Ge1 La1 Ru1 Si1 [No. 11] by r2SCAN => DOS within ~0.2 eV of EF 0.374 states/eV per atom, G_VRH 59.95 GPa, E_Hill 154.0 GPa, νH 0.284, isotropic aggregate VP 5.265 km/s, speed of sound (shear waves, polycrystal) 2.890 km/s
As1 La4 Sn1 Te2 [No. 10] by r2SCAN => average nearest-neighbor distance at the 6-coordinate Sn site 3.182 Å
C1 S2 [No. 64], at a pressure of 3 GPa by rVV10 (remark: doubtful) => electron effective mass m* 0.96 m_0
Au2 Se2 Si1 Te2 Zn1 [No. 5] by r2SCAN => formation energy per atom -0.23 eV/atom